First-principles data

| Crystal | System | Theory | Remark | Result |
|---|---|---|---|---|
| amorphous SiO₂ film surface with an areal OH density of 4.1/nm² | reaction O-[C3H9Si]* + MoOF4 → O-MoOF3* + [C3H9Si]F at a full inhibitor layer of (dimethylamino)trimethylsilane (bound by SiMe3(NMe2) + H* → SiC3H9* + C2H7N; 2.8 per nm²), 1.45 nm² surface unit cell, gas-phase pressure of 10 Pa | transition-state theory on HSE06-D3(BJ)//r²SCAN+rVV10 | not checked against measurements; an unconfirmed saddle; one patch of a glass that a learned potential made; the slab has a lower form; with estimated vibrations | Arrhenius Ea of the reaction from the adsorbed state at 400 °C 1.24 eV; log10 of the first-order rate constant for reaction of the adsorbed species, in s⁻¹, at 400 °C 2.0; lg(k_rev/s⁻¹), T = 400 °C 1.1; log10 of the reaction probability at 400 °C -11.0 |
| bare tungsten(110) | reaction EtOH → OEt* + H* (by O-H scission; EtOH = ethanol), 1.13 nm² surface unit cell, gas-phase pressure of 10 Pa | transition-state theory on rev-vdW-DF2//r²SCAN+rVV10 | this method missed its lab check on sticking probabilities | Arrhenius Ea of the reaction from the adsorbed state at 250 °C 0.16 eV; log10 of the first-order rate constant for reaction of the adsorbed species, in s⁻¹, at 250 °C 11.1; lg(k_rev/s⁻¹), T = 250 °C -3.2; log10 of the reaction probability at 250 °C 0.0 |
| amorphous Si₃N₄ surface with 4.3 NH₂ nm⁻² and 4.3 NH nm⁻² | reaction N-H* + HfCp2Me2 → N-Hf(C5H5)2Me* + CH4 (HfCp2Me2 = bis(cyclopentadienyl)dimethylhafnium) at a full inhibitor layer of acetic acid (bound by AcOH + NH2* → C2H3O2* + NH3; 4.3 per nm²), 1.16 nm² surface unit cell, gas-phase pressure of 10 Pa | transition-state theory on rev-vdW-DF2//r²SCAN+rVV10 | not checked against measurements; from a constrained structure, not a true saddle; its edge-sharing tetrahedra may be unusually reactive; one patch of a glass that a learned potential made; the slab has a lower form; with estimated vibrations | Arrhenius Ea of the reaction from the adsorbed state at 250 °C 1.91 eV; log10 of the first-order rate constant for reaction of the adsorbed species, in s⁻¹, at 250 °C -7.5; lg(k_rev/s⁻¹), T = 250 °C 8.8; log10 of the reaction probability at 250 °C -19.1 |
| bare ruthenium(0001) | reaction RuCp2 → C10H9Ru* + H* (by C-H scission; RuCp2 = bis(cyclopentadienyl)ruthenium) at a full inhibitor layer of butanethiol (bound by BuSH → C4H9S* + ½ H2; 5.7 per nm²), less one molecule per cell,, 1.57 nm² surface unit cell, gas-phase pressure of 10 Pa | transition-state theory on rev-vdW-DF2//r²SCAN+rVV10 | not checked against measurements; an unconfirmed saddle; with estimated vibrations | Arrhenius Ea of the reaction from the adsorbed state at 250 °C 1.16 eV; log10 of the first-order rate constant for reaction of the adsorbed species, in s⁻¹, at 250 °C 0.9; lg(k_rev/s⁻¹), T = 250 °C 9.1; log10 of the reaction probability at 250 °C -12.3 |
| bare TiN(100) | reaction [C4H9O3P]H* + MoO2Cl2 → [C4H9O3P]MoO2Cl* + HCl at a full inhibitor layer of butylphosphonic acid (bound by BuPO3H2 → PC4H10O3* + ½ H2; 5.6 per nm²), less one molecule per cell,, 1.78 nm² cell, gas at 10 Pa | transition-state theory on optB88-vdW//r²SCAN+rVV10 | not checked against measurements; from a constrained structure, not a true saddle; the adsorbed precursor is ionized, so this holds only at about one per cell; the top may be a constrained point on the way into the layer; with estimated vibrations | Arrhenius Ea of the reaction from the adsorbed state at 400 °C 0.73 eV; log10 of the first-order rate constant for reaction of the adsorbed species, in s⁻¹, at 400 °C 5.5 |
| amorphous HfO₂ film surface with an areal OH density of 6.7/nm² | reaction O-H* + SiMe3(NMe2) → O-SiMe3* + HNMe2 (SiMe3(NMe2) = (dimethylamino)trimethylsilane), 1.19 nm² surface unit cell, gas-phase pressure of 10 Pa | transition-state theory on HSE06-D3(BJ)//r²SCAN+rVV10 | r2SCAN+rVV10 missed its lab check on sticking probabilities; one patch of a glass that a learned potential made | Arrhenius Ea of the reaction from the adsorbed state at 250 °C 0.86 eV; log10 of the first-order rate constant for reaction of the adsorbed species, in s⁻¹, at 250 °C 3.6; lg(k_rev/s⁻¹), T = 250 °C 2.4; log10 of the reaction probability at 250 °C -4.8 |
| amorphous Al₂O₃ film surface with an areal OH density of 7.2/nm² | reaction O-H* + MoO2Cl2 → O-MoO2Cl* + HCl at a full inhibitor layer of (dimethylamino)trimethylsilane (bound by SiMe3(NMe2) + H* → SiC3H9* + C2H7N; 2.7 per nm²), 1.11 nm² surface unit cell, gas-phase pressure of 10 Pa | transition-state theory on optB88-vdW//r²SCAN+rVV10 | not checked against measurements; one patch of a glass that a learned potential made; the slab has a lower form; with estimated vibrations | Arrhenius Ea of the reaction from the adsorbed state at 400 °C 0.70 eV; log10 of the first-order rate constant for reaction of the adsorbed species, in s⁻¹, at 400 °C 6.5; lg(k_rev/s⁻¹), T = 400 °C 12.1; log10 of the reaction probability at 400 °C -5.2 |
| bare molybdenum(110) | reaction [C4H10N]* + MoCl5 → Cl* + [C4H10N]MoCl4 at a full inhibitor layer of butylamine (bound by BuNH2 → C4H10N* + ½ H2; 5.9 per nm²), 1.54 nm² surface unit cell, gas-phase pressure of 10 Pa | transition-state theory on rev-vdW-DF2//r²SCAN+rVV10 | not checked against measurements; each molecule is taken to wait as the bound ion; from a constrained structure, not a true saddle; the adsorbed precursor is ionized, so this holds only at about one per cell; the top may be a constrained point on the way into the layer; with estimated vibrations | Arrhenius Ea of the reaction from the adsorbed state at 400 °C 2.64 eV; log10 of the first-order rate constant for reaction of the adsorbed species, in s⁻¹, at 400 °C -7.4 |
| amorphous Ta₂O₅ film surface with an areal OH density of 4.7/nm² | reaction O-H* + HfCpCl3 → O-Hf(C5H5)Cl2* + HCl (HfCpCl3 = trichloro(cyclopentadienyl)hafnium), 1.27 nm² surface unit cell, gas-phase pressure of 10 Pa | transition-state theory on optB88-vdW//r²SCAN+rVV10 | r2SCAN+rVV10 missed its lab check on sticking probabilities; includes a surface proton's move; one patch of a glass that a learned potential made; other bonds change too; the slab has a lower form; with estimated vibrations | Arrhenius Ea of the reaction from the adsorbed state at 250 °C 0.71 eV; log10 of the first-order rate constant for reaction of the adsorbed species, in s⁻¹, at 250 °C 5.8 |
| bare copper(111) | reaction Ru(dmbd)(CO)3 → Ru(CO)3* + dmbd* (Ru(dmbd)(CO)3 = tricarbonyl(2,3-dimethylbutadiene)ruthenium) at a full inhibitor layer of ethanol (bound by EtOH → C2H5O* + ½ H2; 4.7 per nm²), less one molecule per cell,, 1.48 nm² surface unit cell, gas-phase pressure of 10 Pa | transition-state theory on optB88-vdW//r²SCAN+rVV10 | not checked against measurements; from a constrained structure, not a true saddle; the inhibitors move aside, over an unknown barrier; with estimated vibrations | Arrhenius Ea of the reaction from the adsorbed state at 250 °C 0.78 eV; log10 of the first-order rate constant for reaction of the adsorbed species, in s⁻¹, at 250 °C 3.5; lg(k_rev/s⁻¹), T = 250 °C 2.5; log10 of the site-normalized forward reaction rate in s⁻¹ at 250 °C, treating the reaction as irreversible -3.8 |
| Cu₂O(100) with a bridging OH density of 5.6 nm⁻², as a model of the native oxide on Cu | reaction [C6H6N]* + HfCl4 → Cl* + [C6H6N]HfCl3 at a full inhibitor layer of aniline (bound by aniline + OH* → C6H6N* + H2O; 4.2 per nm²), 1.43 nm² surface unit cell, gas-phase pressure of 10 Pa | transition-state theory on HSE06-D3(BJ)//r²SCAN+rVV10 | not checked against measurements; from a constrained structure, not a true saddle; with estimated vibrations | Arrhenius Ea of the reaction from the adsorbed state at 250 °C 1.53 eV; log10 of the first-order rate constant for reaction of the adsorbed species, in s⁻¹, at 250 °C -2.2; log10 of the reaction probability at 250 °C -14.4 |
| amorphous TiO₂ film surface with an areal OH density of 4.1/nm² | reaction C2H5O* + H2 → EtOH + H* at a full inhibitor layer of ethanol (bound by EtOH + OH* → C2H5O* + H2O; 4.1 per nm²), 1.46 nm² surface unit cell, gas-phase pressure of 10 Pa | transition-state theory on ωB97M-V//r²SCAN+rVV10 | r2SCAN+rVV10 missed its lab check on layers' densities and losses; one patch of a glass that a learned potential made | Arrhenius Ea of the reaction from the adsorbed state at 250 °C 1.45 eV; log10 of the first-order rate constant for reaction of the adsorbed species, in s⁻¹, at 250 °C -4.0; lg(k_rev/s⁻¹), T = 250 °C 9.5; log10 of the reaction probability at 250 °C -16.5 |
| hydroxylated monoclinic ZrO2(-111), with 4.5 bridging OH per nm² | reaction Hf(NO3)4 → Hf(NO3)3* + NO3*, 1.33 nm² cell, gas at 10 Pa | transition-state theory on ωB97M-V//r²SCAN+rVV10 | r2SCAN+rVV10 missed its lab check on sticking probabilities; a higher saddle may lie on the way; includes a rearrangement of the surface; the adsorbed molecule has a nearly broken bond | Arrhenius Ea of the reaction from the adsorbed state at 250 °C 0.86 eV; log10 of the first-order rate constant for reaction of the adsorbed species, in s⁻¹, at 250 °C 5.5; log10 of the site-normalized forward reaction rate in s⁻¹ at 250 °C, treating the reaction as irreversible 4.0 |
| bare cubic TaN(100), distorted | reaction MoO2Cl2 → MoO2Cl* + Cl*, 1.54 nm² surface unit cell, gas-phase pressure of 10 Pa | transition-state theory on r²SCAN+rVV10 | this method missed its lab check on sticking probabilities; a higher saddle may lie on the way; a structure isn't fully relaxed; the ideal slab's distortion is peculiar to this cell; the saddle may be that of another motion | Arrhenius Ea of the reaction from the adsorbed state at 250 °C 0.83 eV; log10 of the pre-exponential factor for the reaction from the adsorbed state in s⁻¹ at 250 °C 12.7; log10 of the first-order rate constant for reaction of the adsorbed species, in s⁻¹, at 250 °C 4.7; log10 of the site-normalized forward reaction rate in s⁻¹ at 250 °C, treating the reaction as irreversible 4.1 |
| (3 NH₂ + 1 NH₃) per 4 top Al atoms on AlN(0001) | reaction N-H* + MoO2Br2 → N-MoO2Br* + HBr, 1.00 nm² surface unit cell, gas-phase pressure of 10 Pa | transition-state theory on optB88-vdW//r²SCAN+rVV10 | r2SCAN+rVV10 missed its lab check on sticking probabilities; includes a surface proton's move; the polar slab has an unscreened field | Arrhenius Ea of the reaction from the adsorbed state at 250 °C 0.42 eV; log10 of the first-order rate constant for reaction of the adsorbed species, in s⁻¹, at 250 °C 9.6 |